amorphous Si3N4 with 4.3 NH2 and 4.3 NH per nm², reaction N-H* + SiH3Cl → N-SiH2Cl* + H2, 1.16 nm² cell, gas at 10 Pa | transition-state theory on r²SCAN+rVV10 (remark: this method missed its lab check on sticking probabilities; its edge-sharing tetrahedra may be unusually reactive; one patch of a glass that a learned potential made; other bonds change too; the slab has a lower form; with estimated vibrations) | log10 of the pre-exponential factor for the reaction from the adsorbed state in s⁻¹ at 250 °C 12.9 | log10 of the first-order rate constant for reaction of the adsorbed species, in s⁻¹, at 250 °C -0.8
diamond (C), interstitial Fe (Feᵢ), neutral charge state, spin moment 2 μB, defect density 1×10²⁰ cm⁻³ | HSE06 (partly with r²SCAN force constants) + T-matrix and Boltzmann transport (remark: the same calculation in r2SCAN missed its lab check; leaves out scattering by the defect's spin or reorientation; from a small supercell, whose images affect the defect strongly) | avg. phonon-defect relaxation rate 1/τ_def (f = 4 THz) 5.3 ns⁻¹ | avg. phonon-defect relaxation rate 1/τ_def (f = 6 THz) 340 ns⁻¹ | avg. phonon-defect relaxation rate 1/τ_def (f = 8 THz) 470 ns⁻¹ | avg. phonon-defect relaxation rate 1/τ_def (f = 12 THz) 170 ns⁻¹ | avg. phonon-defect relaxation rate 1/τ_def (f = 16 THz) 210 ns⁻¹ | avg. phonon-defect relaxation rate 1/τ_def (f = 24 THz) 210 ns⁻¹
GaAs, interstitial H (Hᵢ), charge state +1, free-carrier scattering neglected | HSE06 (partly with r²SCAN force constants) + T-matrix and Boltzmann transport (remark: the same calculation in r2SCAN missed its lab check on dopants that give free carriers; the defect's scattering is probably a little low; from a small supercell, whose images affect the defect strongly; rough, as an atom is too loosely held to be harmonic) | threshold defect concentration (10% decrease in lattice thermal conductivity κ_lat, 300 K) 9.9e+18 cm^-3 | threshold defect concentration (50% decrease in lattice thermal conductivity κ_lat, 300 K) 1.9e+20 cm^-3
reaction Al(iPr-amd)* → Al* + iPr-amd* on Al-terminated θ-CuAl2(001), iPr-amd: N,N'-diisopropylacetamidinate | harmonic transition-state theory on r²SCAN+rVV10//rev-vdW-DF2 (remark: the same calculation in rev-vdW-DF2 missed its lab check on barriers; no saddle, as the path falls straight to the products) | lg(k_fwd/s⁻¹) at 200 °C 7.1 | lg(k_fwd/s⁻¹) at 300 °C 8.3 | lg(k_fwd/s⁻¹) at 400 °C 9.1 | log10(k_rev/s⁻¹) at 300 °C, per site at unit coverages 5.7
Si₃H₈* + Cl* → SiH₃SiH₂SiH₂* + HCl* on Si-terminated TaSi₂(101̄2) | rev-vdW-DF2 (remark: this method missed its lab check; only an estimate, as no saddle converged; the top lies below the separated reactants or products) | activation energy relative to the separately adsorbed reactants 0.45 eV
ZrO₂/SiO₂ (IL)/Si(001), mean line of the regular Si atoms inside the Si in a stack | PBEsol ΔSCF on HSE06 geometries (remark: one small model of the interface) | Si 2p BE (vs. Si VBM, calibrated to one measured line) 99.59 eV
amorphous Al2O3 with 7.2 OH per nm², surface O atom (bonded to 2 Al, and to O of the adsorbate; 3.3 Å below the adsorbate-free surface's top heavy atom) beside adsorbed atomic O, coverage 0.90 per nm² | r²SCAN on r²SCAN+rVV10 geometries (remark: one small patch, and a learned potential made the glass; the surface is metastable, as it has a lower form; at best metastable, as a reacted form is lower; a bond of the surface opens; less sure, as electrons probably drifted into a level that the hole pulls down) | final-state Bader charge of O, including the core-hole charge -0.57 e
decomposition of surface-bound CH₃NC to surface-bound CH₂NC and hydrogen adatom on Co(0001) | optB88-vdW//rev-vdW-DF2 (remark: the same calculation in rev-vdW-DF2 missed its lab check) | reaction barrier measured from the adsorbed reactant 1.10 eV